First-principles data

Q: What does r2SCAN give for C2HgNiO6 [No. 148]?
A: The largest on-site spin moment is 1.720 μB.